LiRbHgTe (F$\bar{4}$3m) was studied in B3LYP, where its calculated E$_{g}$^dir equals 2.423 eV and its median of the energy distribution of optical transitions equals 4.032 eV.